Calculated properties

1. Zn₄SSe₃ (space group #156): TPSS calculated E_g^dir 1.538 eV